First-principles data

SevenNet-0 (machine-learned potential) predicts that tetragonal ZrRh6Al (P4/mmm, tetragonal) (ε_biax = +1% in the (001) plane) has an energy relative to the unstrained cell of 1.006 meV/atom and a mean in-plane stress, positive in tension of 1.057 GPa.
r2SCAN+rVV10 gives monoclinic Mg2CdGeS4 (Cm, monoclinic) (ε_biax = +1% in the (001) plane) an energy relative to the unstrained cell of 1.752 meV/atom and a mean in-plane stress, positive in tension of 1.547 GPa.